compound  system  method  remark  internuclear separation at closest approach for E = 1000 eV [Å]
an isolated pair of neutral H and N atoms  lowest electronic state found, head-on collision, by centre-of-mass energy  scalar-relativistic PBE0  not checked against measurements  0.0700